First-principles data

## NdLaTe₆, atomically thin sheet
HSE06 hybrid DFT results
remark: doubtful: this k-mesh is coarse for a metal
vacuum work function: 4.76 eV

## Ag₃Ga₃S₂Se₄, atomically thin sheet
DFT (PBEsol) results
remark: doubtful
vacuum work function: 4.53 eV

## C, sheet, -0.8% biaxial strain in its plane
AM05 results
remark: doubtful
vacuum work function: 4.39 eV

## AgF2, sheet
BLYP results
vacuum work function: 7.19 eV

## WReS4, sheet
DFT (PBE) results
vacuum work function: 4.34 eV

## TaSbBr, atomically thin sheet, keeping the TaAsBr lattice
DFT (PBE) results
remark: doubtful
vacuum work function: 3.58 eV

## Mo₂Se₂TeS, atomically thin sheet, biaxial strain ε∥ = +0.75%
DFT (PBE) results
vacuum work function: 4.99 eV

## MoTe2, sheet, -1.5% biaxial strain in its plane
BLYP results
vacuum work function: 4.34 eV